Computed values

compound, system, theory, remark, result
amorphous Si3N4 with 4.3 NH2 and 4.3 NH per nm², "tris(dimethylamino)(methyl)silane adsorbed, 1.16 nm² cell", transition-state theory on rev-vdW-DF2//r²SCAN+rVV10, not checked against measurements; one patch of a glass that a learned potential made; the slab has a lower form, Arrhenius activation energy of molecular desorption (250 °C) 0.58 eV; log10 of the rate constant of molecular desorption in s⁻¹ (150 °C) 11.4; log10 of the rate constant of molecular desorption in s⁻¹ (250 °C) 12.8
"methylated amorphous SiO2 as a model for SiOCH, with 2.8 Si–CH3 nm⁻² and 1.4 OH nm⁻²", "triethylaluminium adsorbed, surface cell area 1.45 nm²", transition-state theory on optB88-vdW//r²SCAN+rVV10, not checked against measurements; one patch of a glass that a learned potential made; the slab may have a lower form, Arrhenius activation energy of molecular desorption (250 °C) 1.10 eV; log10 of the rate constant of molecular desorption in s⁻¹ (150 °C) 6.1; log10 of the rate constant of molecular desorption in s⁻¹ (250 °C) 8.6; log10 of the rate constant of molecular desorption in s⁻¹ (350 °C) 10.3; log10 of the rate constant of molecular desorption in s⁻¹ (450 °C) 11.5
bare Ru(0001), "RuO4 adsorbed on a full inhibitor layer of acetylacetone (enol) (bound by Hacac → C5H7O2* + ½ H2; 2.5 per nm²), 1.57 nm² cell", transition-state theory on rev-vdW-DF2//r²SCAN+rVV10, not checked against measurements; its electronic state is in doubt; with estimated vibrations, Arrhenius activation energy of molecular desorption (250 °C) 1.39 eV; log10 of the rate constant of molecular desorption in s⁻¹ (150 °C) 1.1; log10 of the rate constant of molecular desorption in s⁻¹ (250 °C) 4.3; log10 of the rate constant of molecular desorption in s⁻¹ (350 °C) 6.5
bare W(110), "TaCl5 adsorbed on a full inhibitor layer of (dimethylamino)trimethylsilane (bound by SiMe3(NMe2) → SiC5H14N* + ½ H2; 2.0 per nm²), 1.48 nm² cell", transition-state theory on r²SCAN+rVV10, not checked against measurements; it binds more strongly between the inhibitors; with estimated vibrations, Arrhenius activation energy of molecular desorption (400 °C) 0.78 eV; log10 of the prefactor of molecular desorption in s⁻¹ (400 °C) 17.8; log10 of the rate constant of molecular desorption in s⁻¹ (250 °C) 10.3; log10 of the rate constant of molecular desorption in s⁻¹ (400 °C) 12.0; log10 of the rate constant of molecular desorption in s⁻¹ (550 °C) 13.1
amorphous HfO2 with 6.7 OH/nm², "HfI4 adsorbed on a full inhibitor layer of bis(dimethylamino)dimethylsilane (bound by SiMe2(NMe2)2 + H* → SiC4H12N* + C2H7N; 1.7 per nm²), surface cell area 1.19 nm²", transition-state theory on r²SCAN+rVV10, not checked against measurements; one patch of a glass that a learned potential made; with estimated vibrations, Arrhenius activation energy of molecular desorption (250 °C) 0.50 eV; log10 of the prefactor of molecular desorption in s⁻¹ (250 °C) 17.8; log10 of the rate constant of molecular desorption in s⁻¹ (150 °C) 11.8; log10 of the rate constant of molecular desorption in s⁻¹ (250 °C) 13.0
amorphous Al2O3 with 7.2 OH/nm², "MoCl5 adsorbed on a full inhibitor layer of benzenethiol (bound by PhSH + OH* → C6H5S* + H2O; 2.7 per nm²), less one molecule per cell,, surface cell area 1.11 nm²", transition-state theory on optB88-vdW//r²SCAN+rVV10, not checked against measurements; one patch of a glass that a learned potential made; the slab has a lower form; with estimated vibrations, Arrhenius activation energy of molecular desorption (400 °C) 1.74 eV; log10 of the rate constant of molecular desorption in s⁻¹ (250 °C) 2.7; log10 of the rate constant of molecular desorption in s⁻¹ (400 °C) 6.4; log10 of the rate constant of molecular desorption in s⁻¹ (550 °C) 8.8